Task: estimate the LAK on r²SCAN geometries result for a Ga atom (bonded to 4 O; to 5 O without the defect; 2.18 Å from the defect) at an O vacancy holding one H (charge +1; as H on metal; the missing O was bonded to 3 Ga; nearest metals Ga at 1.8 Å, Ga at 1.8 Å, Ga at 2.2 Å, Ga at 3.5 Å and Ga at 3.9 Å) in amorphous In-Ga oxide (In:Ga = 1:5) (remark: such values missed their lab check; a learned potential made the glass; the sign means little, as η is near 1).
Answer: quadrupole coupling C_Q of ⁷¹Ga 10.7 MHz

Task: estimate the rev-vdW-DF2 result for Ru(EtCp)2 adsorbed on Ru(0001) (remark: this method missed its lab check).
Answer: adsorption energy (negative if bound) -1.45 eV and formation energy (against Ru(s), CH4(g) and H2(g)) 12.67 eV

Q: What does LDA on r²SCAN+rVV10 geometries give for a missing O atom at the (100) 180° domain wall of ferroelectric orthorhombic Hf0.5Zr0.5O2 (space group Pca2₁) (with the tetragonal pattern reversed and the polar layers in register, cations ordered in planes that alternate along c, charge 0, defect at (0.25, 0.25, 0.25) of the non-polar parent's cell, 4-fold O site, one defect per 51 Å² of wall) (remark: not checked against measurements)?
A: The binding energy to the wall (positive if they attract) is 0.105 eV and the size of its energy difference between the two domains is 0.037 eV.

Q: What does r²SCAN on r²SCAN+rVV10 geometries give for a free-standing (100) film of 6 cation layers cut from θ (C2/m) Al2O3 (indexed on a 11.8 × 2.9 × 5.6 Å cell, 2×1 cell, with 1 × (O replaced by 2 F) on each face per 33 Å² cell) (remark: not checked against measurements)?
A: The surface energy (mean of both faces, relative to the crystal and free HF and H2O at 0 K) is 0.43 J/m², the energy relative to the bulk α (corundum, R-3c) phase and free HF and H2O at 0 K is 127.4 meV per cation, the energy of the crystal that it was cut from relative to the bulk α (corundum, R-3c) phase is 54.6 meV per cation, the energy change from the bare film (per O replaced by 2 F, taking up HF and giving off H2O, negative if favorable) is -0.746 eV and the magnitude of the difference between its faces' vacuum levels is 0.00 eV.

Q: What does r²SCAN+rVV10 give for the reaction Si-O + NH3 → Si-NH2 + H-O of one molecule with one Si-O bond in amorphous SiO2 with one OH group to six Si (modelled as Si36O75H6) (at one 1.62 Å bond picked as typical, with the attacked Si bonded to 4 O, and the leaving O to 2 Si at an angle of 137° to the bond) (remark: this method missed its lab check on reaction energies; the glass is a bond-switching model)?
A: The reaction energy (from the free gas and the empty glass, negative if favourable) is 0.68 eV.

Q: What does r²SCAN ΔSCF on r²SCAN+rVV10 geometries give for an O atom (bonded to C, and to Si and Ti of the surface) of intact adsorbed HCOOH on bare C54-TiSi2(001) (coverage 0.64 per nm²) (remark: its lab check passed, but had no case like this; the thin slab distorts; the surface is metastable, as it has a lower form)?
A: The core-level O 1s binding energy (from the Fermi level, calibrated to one measured line) is 532.15 eV.

Q: What does PBEsol ΔSCF on r²SCAN+rVV10 geometries give for a C atom (in C4H10NSi; bonded to 2 H, N and C; one of 2 alike) of reacted SiH3(NEt2) (split into C4H10NSi (on Ir) and 3 × H (on Ir)) on bare (111)-oriented iridium surface (areal coverage of 0.98 per square nanometer) (remark: its lab check passed, but had no case like this; other products may be lower; the hole is probably overscreened in this small cell; a charge-transfer final state, so the main line may lie higher)?
A: The core-level C 1s binding energy (from the Fermi level, calibrated to one measured line) is 285.63 eV.

Q: What does PBEsol ΔSCF on HSE06 geometries give for an O atom (bonded to 3 Hf at 2.09 to 2.16 Å; 5.3 Å into the amorphous HfO2 from the SiO2/HfO2 interface nearest the channel's lower face) in a stack of HfO2/SiO2 doped with La on (001)-oriented Si (remark: atoms' shifts narrowly missed their lab check; one small model of the interface; includes this model's interface dipole)?
A: The core-level O 1s binding-energy shift (relative to the mean line inside the amorphous SiO2 on the channel's upper face) is -2.02 eV, the initial-state part of the O 1s shift (relative to the mean line inside the amorphous SiO2 on the channel's upper face) is -0.65 eV and the final-state (screening) part of the O 1s shift (relative to the mean line inside the amorphous SiO2 on the channel's upper face) is -1.37 eV.

Q: What does r²SCAN + spin-orbit coupling + Boltzmann transport with a constant mean free path give for SrHg2In2 (I4/mmm) (r2SCAN structure) (remark: not checked against measurements)?
A: The transverse orbital magnetoresistance Δρ/ρ (averaged over three axes, with field times mean free path at 100 T nm) is 1.8 %, the transverse orbital magnetoresistance Δρ/ρ (averaged over three axes, with field times mean free path at 1000 T nm) is 55 %, the longitudinal orbital magnetoresistance Δρ/ρ (averaged over three axes, with field times mean free path at 100 T nm) is 0.50 % and the longitudinal orbital magnetoresistance Δρ/ρ (averaged over three axes, with field times mean free path at 1000 T nm) is 12 %.

Task: estimate the PBE0-D3(BJ)//ωB97X-D3(BJ) result for the gas-phase dissociative ionization e⁻ + HfH3(SH) → HfH2(SH)⁺ + H + 2 e⁻ (remark: not checked against measurements).
Answer: thermochemical threshold energy at 0 K 10.33 eV

Q: What does one-shot HSE06 on r²SCAN+rVV10 orbitals and geometries give for a freestanding (211)-oriented antipolar Pbca ZrO2 thin film with a thickness of 3 cation layers (clean slab, indexed to a 10.1 × 5.3 × 5.1 Å bulk cell) (remark: not checked against measurements; the k-mesh can miss a band edge)?
A: The ionisation energy (mean of both faces) is 7.76 eV, the electron affinity (mean of both faces) is 2.63 eV and the calculated band gap (counting any surface states) is 5.13 eV.

Task: estimate the DD-r²SCAN result for a La dopant on a Hf site (La_Hf) in orthorhombic HfO2 (Pca2_1) (minimum-energy configuration at every charge state) (remark: not checked against measurements).
Answer: lowest principal value of the elastic dipole (positive if it expands the crystal) (charge -1, Fermi level at the valence band top) 17.0 eV, middle principal value of the elastic dipole (positive if it expands the crystal) (charge -1, Fermi level at the valence band top) 20.3 eV and highest principal value of the elastic dipole (positive if it expands the crystal) (charge -1, Fermi level at the valence band top) 26.8 eV

Task: estimate the RPBE ΔSCF on r²SCAN+rVV10 geometries result for an In atom (bonded to Ni of the surface) of reacted InCl3 (split into In (on Ni) and 3 × Cl (on Si)) on bare Pnma-NiSi(010) (shortest cell edge along b) (areal coverage of 0.89 per square nanometer) (remark: not checked against measurements; the thin slab distorts; the surface is metastable, as it has a lower form; other products may be lower).
Answer: core-level In 3d5/2 binding-energy shift (relative to In bonded to 3 Cl in gaseous InCl3, after adding the adsorbate-free surface's work function) -4.18 eV

Task: estimate the GGA-PBEsol result for GaN (wurtzite), Be content 12.5% and Ti content 12.5% of cation sites (zero stress, one Ga36Be6Ti6N48 special quasirandom structure (SQS)) (remark: the same calculation in r2SCAN+rVV10 missed its lab check).
Answer: optical permittivity perpendicular to c 6.32 and optical permittivity along c 6.66

Q: What does r²SCAN+rVV10 give for the reaction B2H6(g) → BH3* + BH3(g) (dissociative adsorption) at the two atoms of one dimer (bare Si and bare Si) on Si(001)-(2×1) with spectator H adatoms and a single C atom in the closest equivalent top-layer site without a direct bond to the reaction site (2.36 nm² supercell)?
A: The zero-point correction to the adsorption energy before reaction is 0.01 eV and the zero-point correction to the reaction energy (from the separated reactants to the separated products) is -0.18 eV.

Q: What does r²SCAN on r²SCAN+rVV10 geometries give for one CO molecule in low-density a-SiO2 (one amorphous cell, at its Si9O9 ring bottleneck, nearest atom 2.88 Å from the center in the gas-free matrix, minimum penetrant–matrix distance C–O 2.85 Å) (remark: not checked against measurements; the glass is a bond-switching model)?
A: The barrier to permeation (highest point of the easiest path through the glass, relative to the free gas) is 0.07 eV and the barrier to diffusion (highest point of the easiest path through the glass, relative to the lowest site) is 0.19 eV.

Task: estimate the scalar-relativistic PBE0 result for the Cr + Sb system (two neutral atoms in free space) (energy: CM frame, scattering: classical, potential: repulsive part, state: lowest found) (remark: not checked against measurements).
Answer: momentum-transfer cross section (at 100 eV) 4.61 Å², momentum-transfer cross section (at 300 eV) 2.82 Å², momentum-transfer cross section (at 1000 eV) 1.46 Å² and momentum-transfer cross section (at 3000 eV) 0.766 Å²

Q: What does r²SCAN+rVV10 give for AbA/BaB/AcA/CbC/BcB-stacked 5-layer MoS2 (atomic planes listed from the bottom, A/B/C for anions and a/b/c for cations) (remark: not checked against measurements)?
A: The mean electrostatic potential at layer 2's atoms minus layer 1's (from the bottom) is 7.7 mV, the electron transfer upward from layer 1 to layer 2 is -0.10 ×10¹² cm⁻², the mean electrostatic potential at layer 3's atoms minus layer 2's (from the bottom) is -55.3 mV, the electron transfer upward from layer 2 to layer 3 is 1.77 ×10¹² cm⁻², the mean electrostatic potential at layer 4's atoms minus layer 3's (from the bottom) is -57.1 mV and the electron transfer upward from layer 3 to layer 4 is 1.78 ×10¹² cm⁻².

Q: What does r²SCAN-D4//ωB97X-D3(BJ) give for cleavage of the MoBr3–Br bond in gas-phase MoBr4 (remark: not checked against measurements)?
A: The bond dissociation energy at 0 K is 3.12 eV.

Task: estimate the rev-vdW-DF2 result for Al(dmap) adsorbed on Al-terminated θ-CuAl2(001) precovered with 10.9 O per nm² (1.46 nm² cell, dmap: 1-dimethylamino-2-propoxide) (remark: the surface itself rearranges; the layer rearranges into a lower form than its reference; the layer has a lower arrangement that the search missed; may include a further rebuilding of the surface).
Answer: shortest bond from adsorbate Al to surface Al 2.63 Å, shortest bond from adsorbate O to surface Al 1.93 Å, longest C-C bond length within the adsorbate 1.53 Å, Al-O bond length within the adsorbate 1.86 Å, C-O bond length within the adsorbate 1.43 Å and Al-N bond length within the adsorbate 2.07 Å

Task: estimate the DD-RSH-CAM result for interstitial H in CuAu-ordered GaAlAs2 (P-4m2) (an ordered alloy) (remark: a lower state may be missing; this method missed its lab check).
Answer: transition level above valence band (+1/-1) 0.94 eV and transition level below conduction band (+1/-1) 1.10 eV

Q: What does PBEsol ΔSCF on r²SCAN+rVV10 geometries give for a Cl atom (bonded to 3 Mo of the surface; one of 3 alike) of the adsorbed product of the step TiCl2* → TiCl* + Cl* (earlier: TiCl4 dissociates at its bond to Cl, then the fragment gives Cl to the face) on bare (110)-oriented molybdenum surface (areal coverage of 0.89 per square nanometer) (remark: not checked against measurements; the product may have lower forms)?
A: The core-level Cl 2p3/2 binding-energy shift (relative to Cl bonded to Ti in gaseous TiCl4, after adding the adsorbate-free surface's work function) is -1.87 eV.

Task: estimate the r²SCAN+rVV10 result for the reaction Si2H6(g) → Si2H5* + H* (dissociative adsorption; Si2H5 goes to the Ga atom and H to the Si atom) at the two atoms of one dimer (bare Si and bare Ga) on clean (001) surface of silicon with 2×1 periodicity (2.36 nm² supercell) (remark: one fragment hasn't reached its own site; other bonds change too).
Answer: zero-point correction to the reaction energy (from the separated reactants to the product) 0.01 eV

Q: What does ωB97M-V//ωB97X-D3(BJ) give for InH2⁺ formation from gaseous InH2Br⁺ by neutral loss of Br (remark: not checked against measurements)?
A: The dissociation energy at 0 K is 0.60 eV.

Task: estimate the PBEsol ΔSCF on r²SCAN+rVV10 geometries result for a Si atom (bonded to H and 3 C) of intact adsorbed SiHMe3 on bare Si(100), with buckled dimers (p(2×2)) (coverage 0.85 per nm²) (remark: not checked against measurements; less sure, as electrons probably drifted into a level that the hole pulls down).
Answer: core-level Si 2p3/2 binding-energy shift (relative to Si bonded to H and 3 C in gaseous SiHMe3) -0.13 eV

Q: What does r²SCAN give for substitutional Rh on the Au site at the maximum of the generalized stacking fault energy (GSFE) curve for 1/6[11-2] slip on the (111) plane in cubic Au (Fm-3m) (remark: not checked against measurements)?
A: The segregation energy (on the site nearest the fault plane, negative if bound) is 0.121 eV, the segregation energy (on the lowest site near the fault, negative if bound) is 0.011 eV and the change in the fault energy per 1% of sites (estimated for a dilute random solution) is 5.6 mJ/m².

Task: estimate the rev-vdW-DF2 result for the dissociation of adsorbed Al(CH3CH(CH2)CH3)Cl2 into adsorbed AlCl2 and adsorbed CH3CH(CH2)CH3 on Al/Sc-terminated Al3Sc(111).
Answer: Al-C distance in the transition state (breaking bond) 2.87 Å, magnitude of the transition state's imaginary frequency (rigid slab) 119 cm-1, net Bader charge on the adsorbate in the transition state -1.32 e and zero-point correction to the forward barrier -0.03 eV

Task: estimate the one-shot HSE06 on r²SCAN+rVV10 orbitals and geometries result for an unsupported 5-cation-layer (111) slab cleaved from ferroelectric o-Hf0.5Zr0.5O2 (Pca21) (polarization along the c axis, alternating Hf/Zr layers, coverage of 4 H2O per 45 Å² on each surface) (remark: the same calculation in r2SCAN+rVV10 missed its lab check; includes the effect of the field from its faces' net charge).
Answer: energy change from the bare film (per H2O taken up, negative if favorable) -0.991 eV

Q: What does PBEsol ΔSCF on r²SCAN+rVV10 geometries give for an F atom (bonded to C; one of 6 alike) of intact adsorbed hexafluoroacetylacetone (enol) on clean Si0.5Ge0.5(100)-p(2×2) with buckled dimers (areal coverage of 0.82 per square nanometer) (remark: not checked against measurements; one random arrangement of the alloy)?
A: The core-level F 1s binding-energy shift (relative to F bonded to C in gaseous Hhfac, 1.34 Å from its heavy neighbour) is -1.52 eV.

Task: estimate the ωB97X-D3(BJ) result for gaseous MoClBr⁻ (sextet, anion of: bromochloromolybdenum).
Answer: zero-point energy 0.039 eV

Q: What does r²SCAN give for an In atom (bonded to 5 O at 2.06 to 2.38 Å) in amorphous In-Ga-Zn oxide (In:Ga:Zn = 3:1:1) (defect-free, quenched sample 4) (remark: such values missed their lab check, which had only other elements; a learned potential made the glass)?
A: The quadrupole coupling C_Q of ¹¹⁵In is 157 MHz and the field-gradient asymmetry η is 0.77.

Q: What does r²SCAN+rVV10//rev-vdW-DF2 give for the reaction Mo(CO)6(g) + Si2Cl6(g) + 3 H2(g) → MoSi2(s) + 6 CO(g) + 6 HCl(g) (remark: this method missed its lab check, putting depositions too far uphill)?
A: The electronic reaction energy is 8.34 eV, the reaction free energy with each gas at 1 bar (200 °C) is 3.17 eV, the reaction free energy with each gas at 1 bar (300 °C) is 2.17 eV and the reaction free energy with each gas at 1 bar (400 °C) is 1.18 eV.